Computed values

Q: What does TM give for Nb₄Mn₄Ni₄Tl₃Ga in P4̄3m, #215 (remark: not the ground state; doubtful)?
A: The volume per atom is 14.8 Å3/atom.

Q: What does OFR2 give for SrPdSn2 in Cmcm?
A: The volume per atom is 25.7 Å3/atom.